(10-10) surface of GaN with one NH2 bonded to each surface Ga and one H bonded to each surface N, recoil ejection of Ga(NH2) from the surface, 0.99 nm² cell, 0 K, initial velocity along the outward normal given to the whole Ga(NH2) unit, which is anchored by 3 Ga-N bonds and whose Ga sits 2.47 Å below the top atom / r2SCAN molecular dynamics (remark: not checked against measurements) / outward translational energy of desorbed Ga(NH2) (estimated, 13.35 eV recoil): 1.28 eV